Computed values

Task: estimate the r²SCAN+rVV10 result for an F atom (in a molecule with no bond to the surface; bonded to H; accepting 2 H bonds from O, donating an H bond to O) of intact adsorbed HF on amorphous Al2O3 with a surface OH density of 7.2 nm⁻² (adsorbate coverage of 0.90 per nm²) (remark: one small patch, and a learned potential made the glass; the surface is metastable, as it has a lower form; at best metastable, as a reacted form is lower).
Answer: d_F-H 1.05 Å, shortest H-bond length H···A (accepted from O) 1.68 Å, d(H···O) of the donated H-bond 1.33 Å and Δz above the uppermost heavy atom of the adsorbate-free surface 0.3 Å

Task: estimate the r²SCAN+rVV10 result for an F atom (in HF, which has no bond to the surface; bonded to H) of reacted atomic F (turned into HF (with H from the slab, with no bond to the surface)) on H_fcc/Ru(0001) at θ_H = 1 (adsorbate coverage of 0.99 per nm²) (remark: other products may be lower).
Answer: d_F-H 0.94 Å and Δz above the uppermost heavy atom of the adsorbate-free surface 3.1 Å